At the r2SCAN+rVV10 level, a short-circuited TaN(111)/Hf0.5Zr0.5O2(001)/TaN(111) capacitor with a polar Pca2_1 film and Ta-terminated electrodes (8 cation planes thick, ordered alloy, rock-salt TaN strained to fit the film, abrupt single-domain model, polarization counted from cubic fluorite, with 1/2 O added and 1/2 H added for each outermost cation at its top interface, polarized toward the top interface, at the interface that the polarization points away from) (remark: not checked against measurements; an electrode reconstructed) shows a d_int (last cation plane of the film to first plane of the electrode) of 2.81 Å, a corrugation of the electrode plane nearest the film of 0.10 Å, an area-normalized Bader charge of the adjacent half-electrode of 5.13 e/nm², a mean Bader charge on the outermost oxygen atoms of the film of -1.35 e and a maximum vertical offset Δz of the film's O from its outermost cations (positive toward the electrode) of 1.57 Å.